An O atom (bonded to 3 In and 1 Ga; 3.86 Å from the defect) at an O vacancy (charge +2; the missing O was bonded to 2 In and 2 Zn; nearest metals In at 2.5 Å, Zn at 2.6 Å, Zn at 2.6 Å, Zn at 2.6 Å and In at 2.7 Å) in In-Ga-Zn oxide (amorphous, 5:1:6 metal atomic ratio) was studied in r2SCAN (remark: such values missed their lab check; a learned potential made the glass; the sign means little, as η is near 1), where its quadrupole coupling C_Q of ¹⁷O equals -2.00 MHz and its field-gradient asymmetry η equals 0.90. An O atom (bonded to 3 In and 1 Ga; 3.20 Å from the defect) at interstitial H (charge -1; as a hydroxyl; nearest metals Ga at 2.3 Å, In at 2.5 Å, In at 2.7 Å, In at 2.7 Å and In at 2.9 Å) in amorphous In-Ga oxide (In:Ga = 1:1) was studied in r2SCAN (remark: such values missed their lab check; a learned potential made the glass; metals trap two of the electrons, and in HSE06 such forms are almost never as stable as charge +1), where its quadrupole coupling C_Q of ¹⁷O equals 3.86 MHz and its field-gradient asymmetry η equals 0.38. An O atom (bonded to 2 In and 1 Ga; 3.81 Å from the defect) at an O vacancy holding one H (charge +1; as H on metal; the missing O was bonded to 1 In, 1 Ga and 1 Zn; nearest metals In at 2.1 Å, Zn at 2.4 Å, Ga at 3.3 Å, In at 3.5 Å and Zn at 3.7 Å) in reduced-density amorphous InGaZnO₄ (ρ = 5.24 g cm⁻³) was studied in LAK on r2SCAN geometries (remark: such values missed their lab check; a learned potential made the glass; includes a lasting rearrangement of the glass), where its quadrupole coupling C_Q of ¹⁷O equals 4.14 MHz. An O atom (bonded to 2 In and 2 Zn; 3.36 Å from the defect) at an O vacancy (charge +2; the missing O was bonded to 2 In and 2 Zn; nearest metals Zn at 2.3 Å, In at 2.6 Å, Zn at 2.8 Å, In at 2.8 Å and Ga at 3.1 Å) in In-Ga-Zn oxide (amorphous, 5:1:3 metal atomic ratio) was studied in r2SCAN (remark: such values missed their lab check; a learned potential made the glass; includes a lasting rearrangement of the glass), where its quadrupole coupling C_Q of ¹⁷O equals 2.60 MHz and its field-gradient asymmetry η equals 0.47. Within LAK on r2SCAN geometries, an O atom (bonded to 3 Ga; to 1 In and 3 Ga without the defect; 3.42 Å from the defect) at interstitial H (charge -1; as H on metal; nearest metals Zn at 1.7 Å, Zn at 1.7 Å, Ga at 2.5 Å, Zn at 3.0 Å and Ga at 3.2 Å) in amorphous In-Ga-Zn oxide (In:Ga:Zn = 1:1:2) (remark: such values missed their lab check; a learned potential made the glass; usually not the lowest form at this charge) is found to have a quadrupole coupling C_Q of ¹⁷O of -3.31 MHz. Within r2SCAN, an O atom (bonded to 3 In and 1 Zn; 3.66 Å from the defect) at an O vacancy holding two H (charge +2; as one H on metal and a hydroxyl; the missing O was bonded to 2 In and 1 Zn; nearest metals Zn at 1.9 Å, In at 2.0 Å, In at 2.3 Å, In at 3.2 Å and In at 3.4 Å) in amorphous In-Zn oxide (In:Zn = 1:1) (remark: such values missed their lab check; a learned potential made the glass) is found to have a quadrupole coupling C_Q of ¹⁷O of -1.74 MHz and a field-gradient asymmetry η of 0.29. Within HSE06 on r2SCAN geometries, an O atom (bonded to 4 In; 3.70 Å from the defect) at an O vacancy (charge +2; the missing O was bonded to 3 In and 1 Ga; nearest metals In at 2.0 Å, In at 2.4 Å, In at 2.7 Å, Ga at 2.9 Å and In at 3.2 Å) in In-Ga-Zn oxide (amorphous, 4:2:3 metal atomic ratio) (remark: such values missed their lab check; a learned potential made the glass) is found to have a quadrupole coupling C_Q of ¹⁷O of -2.09 MHz. An O atom (bonded to 3 In at 2.09 to 2.18 Å) in amorphous In-Ga-Zn oxide (In:Ga:Zn = 3:1:2) (defect-free, quenched sample 5) was studied in r2SCAN with semicore states (remark: such values missed their lab check; a learned potential made the glass), where its quadrupole coupling C_Q of ¹⁷O equals 3.33 MHz. An O atom (bonded to 1 In, 1 Ga and 2 Zn; 3.44 Å from the defect) at interstitial H (charge +1; as a hydroxyl; nearest metals Ga at 2.4 Å, Ga at 2.4 Å, Ga at 2.7 Å, Ga at 2.8 Å and Ga at 3.2 Å) in In-Ga-Zn oxide (amorphous, 1:2:1 metal atomic ratio) was studied in LAK on r2SCAN geometries (remark: such values missed their lab check; a learned potential made the glass; includes a lasting rearrangement of the glass), where its quadrupole coupling C_Q of ¹⁷O equals -2.66 MHz.